Computed values

formula  system  functional  remark  E°_red (vs. SHE) [V]
aqueous [WOCl<sub>2</sub>(OH)<sub>2</sub>(H<sub>2</sub>O)]⁻/[WCl<sub>2</sub>(OH)<sub>4</sub>]²⁻ couple  -  r²SCAN-D4/SMD//B3LYP-D4 with 12 explicit outer waters  the method's mean absolute error on like measurements is 0.30 V  -1.03
aqueous-phase redox equilibrium [Ru(HO<sub>2</sub>)<sub>3</sub>(H<sub>2</sub>O)<sub>3</sub>]⁺ + e⁻ ⇌ [Ru(HO<sub>2</sub>)<sub>3</sub>(H<sub>2</sub>O)<sub>3</sub>]⁰  ligand, in any protonation state: peroxide  ωB97M-V/C-PCM//B3LYP-D4 with no outer waters and a literature proton hydration energy  the same calculation in ωB97M-V/SMD missed its lab check; a structure keeps a stray imaginary mode  0.88